Computed values

* La5Ni5Cu2 [C2/m]: r2SCAN Cu 3d orbital occupancy per atom 9.7, normalized first moment of the occupied Cu 3d projected density of states about EF -3.32 eV
* monoclinic cesium thallium vanadium iodide (Cs2TlVI6) [C2/m]: r2SCAN+U+rVV10 me* 7.20 m0
* HoLu2N3 [P-3m1]: r2SCAN (remark: 4f levels left out) E_hull 3 meV/atom, ρ_calc 11.32 g/cm3
* tetragonal strontium zinc aluminum silicide (Sr2Zn3Al4Si) [P-4m2]: r2SCAN Drude plasma energy ħΩ_p 4.04 eV, Fermi velocity vF (rms) 6.62 ×10⁵ m/s, electrical resistivity times electron MFP 21.7 ×10⁻¹⁶ Ω m², minimum plasma frequency 2.97 eV, Drude plasma energy (maximum over directions) 4.49 eV, best-axis ρλ 18.5 ×10⁻¹⁶ Ω m²
* rhombohedral Ni-Pd-Zn compound Ni2Pd2Zn3 [R-3m]: r2SCAN interband ε2 at 0.5 eV 57, interband ε2 at 0.75 eV 41, interband ε2 at 1 eV 35, interband ε2 at 1.25 eV 25, interband ε2 at 1.5 eV 22, interband ε2 at 2 eV 15
* rhombohedral Sc-Rh-Sn compound ScRh4Sn2 [R-3m]: r2SCAN unscreened free-carrier plasma energy ħω_p 3.42 eV, smallest eigenvalue of the unscreened plasma frequency tensor 2.89 eV, lowest-energy plasmon 14.02 eV, localised surface plasmon Q factor (−ε1/ε2) for 633 nm light 0.05, solar energy absorption of an opaque layer 46 %, daylight transmission at 10 nm thickness 30 %
* orthorhombic zirconium tin antimonide (Zr6SnSb) [Amm2]: r2SCAN volume-specific absorption cross-section σ_abs/V of a small sphere in H₂O (400–700 nm) 14 μm²/μm³, volume-specific absorption cross-section σ_abs/V of a small sphere in H₂O (700–1350 nm) 4.7 μm²/μm³
* cubic Fe-Rh-Cu compound FeRh2Cu [Fm-3m]: r2SCAN (remark: metallic, and in good metals electrons carry most of the heat) B/G ratio 2.85, speed of sound (longitudinal) 5.47 km s⁻¹, shear sound velocity 2.67 km s⁻¹, average sound velocity 3.00 km s⁻¹, Debye temperature 380 K, minimum lattice thermal conductivity 1.1 W/m-K